DFT results

We ran r²SCAN+rVV10 on a C atom (in C9H17N2O3Zr; bonded to H, 2 C and Zr; one of 5 alike) of the adsorbed product of the step O-Zr(C5H5)(NMe2)2* + O3 → O-Zr(C5H5)(NMe2)(NMeCH2-OOOH)* (earlier: ZrCp(NMe2)3 binds at O-H and loses NMe2 as HNMe2) on α-cristobalite SiO2(101) with 4.9 single silanols per nm² (coverage 0.61 per nm²) (remark: the product may have lower forms) and found that its bond length C-H is 1.08 Å, its bond length C-C is 1.41 Å, its bond length C-Zr is 2.54 Å and its height above the adsorbate-free surface's top heavy atom is 3.7 Å. When a C atom (bonded to H and 2 C) of intact adsorbed acetylacetone (enol) on bare Ge(100) p(2×2) surface with tilted dimers (surface coverage 0.78 nm⁻²) is calculated with r²SCAN+rVV10, the bond length C-H is 1.08 Å, the shortest bond length C-C is 1.35 Å, the longest bond length C-C is 1.49 Å and the height above the adsorbate-free surface's top heavy atom is 2.2 Å.